Computed values

compound & system & functional & remark & shortest Ge–Ge bond length [angstrom] & upper end of the Ge–Ge bond-length range [angstrom] & surface–adsorbate Ge–Al bond length [angstrom] \\
\hline
H-terminated Ge(100)-(2×1) (one H per dimer atom) & surface Ge atom (bonded to 3 Ge, and to Al of the adsorbate; 0.1 Å above the adsorbate-free surface's top heavy atom) beside the adsorbed product of the step Ge-H* + AlMe3 → Ge-AlMe2* + CH4, coverage 0.78 per nm² & r²SCAN+rVV10 & the product may have lower forms & 2.46 & 2.51 & 2.47 \\